Simulation summary

r2SCAN on HSE06 geometries predicts that Co at a substitutional site in Si (charge -1, spin 1, about Cs symmetry, nucleus: Co with 4 Si at 2.31 to 2.33 Å, part of the defect and with the most spin) (remark: not checked against measurements) has a CQ(⁵⁹Co) of 58.9 MHz.